Simulation summary

Within r²SCAN+rVV10, a shorted capacitor of tetragonal (P4mm) PbTiO3 (001) between Pt(001) electrodes (17 cation planes thick, ending in PbO, fcc Pt strained to fit the film, abrupt single-domain model, with La in place of all the outermost cations at its top interface, polarized toward the top interface) (remark: not checked against measurements) is found to have an out-of-plane strain in the film's middle (relative to the bulk at the same in-plane lattice) of -3.3 % and a mean out-of-plane polar cation-anion offset in the bulk of 0.41 Å.
a shorted capacitor of wurtzite Zn0.67Mg0.33O (0001) between Nb-ended NbN(111) electrodes (8 cation planes thick, ordered alloy with zigzag chains of the rarer cation, rock-salt NbN strained to fit the film, single domain) was studied in r²SCAN+rVV10 (remark: not checked against measurements; an interface reacted), where its out-of-plane strain in the film's middle (relative to the bulk at the same in-plane lattice) equals -0.4 %.